| Crystal | Symmetry | Case | Method | Result |
|---|---|---|---|---|
| ZrTa3Si8 | Cm | - | PBEsol | density of states within about 0.4 eV of the Fermi energy 0.424 states/eV per atom |
| SmLuCl6 | P-6, hexagonal | - | PBEsol | volume per atom 23.1 Å^3/atom |
| MgZn2O3 | C2/m, monoclinic | +0.8% uniaxial strain along [100] | PET-OMat-S (machine-learned potential) | ΔE vs. the undeformed cell 0.362 meV/atom; axial stress under uniaxial loading (tensile positive) 1.490 GPa |
| InGa2AlAs4 | Cm | - | PET-MAD-S 1.6 (machine-learned potential) | volume per atom 24.2 Å^3/atom |